## Ti-N scission by HCl at an oxidized Ti nitride surface (aqueous, cluster model Ti(OH)₃-NH₂), via initial addition of the incoming ligand to the metal, 1 M etchant as a preformed complex, 3 added explicit waters
ωB97M-V/C-PCM//B3LYP-D4 results
remark: this method missed its lab check; the change with temperature is unreliable; the metal has fewer neighbors than in many solids, so may react far more easily than its film; the metal may hold too few waters; ωB97M-V's barriers on metals are below measured ones
log10 of the Eyring rate per bond in s⁻¹ (80 °C, 1 mol/L of preassociated etchant): 7.0

## HfZrO₄ (Pc), H interstitial adjacent to an Al dopant on a Zr site (Hᵢ–Al_Zr), polar orthorhombic phase, Hf and Zr in alternate (001) planes, charge -1, spin 1/2, about C1 symmetry, nucleus: Zr with 7 O at 2.06 to 2.28 Å, 3.47 Å from the atom with the most spin
PBEsol on HSE06 geometries results
remark: hardly checked against measurements for such a metal; this charge is never the stable one; much of the isotropic part may be the PAW potential's error; the isotropic part is numerically unsure by about 3 MHz; the orbital term is left out, and may be large; the isotropic part lacks core polarization
isotropic ⁹¹Zr hyperfine coupling a: 11.4 MHz